Calculations on the Ca_Ga-In_Ga associate in β-gallia (space group C2/m) (charge 0, spin 1/2, on the Ga site with 6 O at a mean 2.00 Å and the Ga site with 6 O at a mean 2.00 Å, about C1 symmetry, nucleus: Ga with 4 O at 1.81 to 1.90 Å, 1.9 Å from the atom with the most spin) with PBEsol on HSE06 geometries (remark: the isotropic part lacks core polarization) yield a ⁶⁹Ga isotropic hyperfine coupling of -54.8 MHz and a b(⁶⁹Ga) (axial hf term, A∥ = a + 2b) of 1.67 MHz.
With r²SCAN on HSE06 geometries, we obtain for the K_Ga defect in wurtzite gallium(III) nitride (charge +1, spin 3/2, about Cs symmetry, nucleus: Ga with 4 N at 1.93 to 1.95 Å, 1.95 Å from the atom with the most spin) (remark: a state with opposed spins is lower; the ground state is unsure; the isotropic part lacks core polarization; in a test radical the isotropic part was over 25% off the all-electron value) a ⁶⁹Ga isotropic hyperfine coupling of -29.5 MHz and a b(⁶⁹Ga) (axial hf term, A∥ = a + 2b) of -0.59 MHz.
With PBEsol on HSE06 geometries, we obtain for the As_Ga-Ga_As associate in cubic gallium(III) arsenide (charge +1, spin 1/2, about Cs symmetry, nucleus: Ga with 3 Ga at 2.39 to 2.49 Å and 1 As at 2.52 Å, part of the defect and with the most spin) (remark: probably depends on the cell's size; sensitive to the k-mesh; the isotropic part lacks core polarization) a ⁶⁹Ga isotropic hyperfine coupling of -15.9 MHz and a b(⁶⁹Ga) (axial hf term, A∥ = a + 2b) of 55.4 MHz.
With r²SCAN on HSE06 geometries, we obtain for W on Ga's site in zinc-blende GaP (space group F-43m) (charge +1, spin 1, about Td symmetry, nucleus: Ga with 4 P at 2.35 to 2.40 Å, 3.89 Å from the atom with the most spin, mean of 12 alike) (remark: the isotropic part lacks core polarization; in a test radical the isotropic part was over 25% off the all-electron value) a ⁶⁹Ga isotropic hyperfine coupling of 60.3 MHz and a b(⁶⁹Ga) (axial hf term, A∥ = a + 2b) of 4.15 MHz.
With HSE06, we obtain for the Ga_Al-N_O associate in α-aluminium oxide (charge 0, spin 1/2, about C1 symmetry, nucleus: Ga with 1 N at 1.89 Å and 5 O at 1.90 to 2.09 Å, part of the defect, 1.89 Å from the atom with the most spin) (remark: the isotropic part lacks core polarization) a ⁶⁹Ga isotropic hyperfine coupling of -86.0 MHz and a b(⁶⁹Ga) (axial hf term, A∥ = a + 2b) of 4.19 MHz.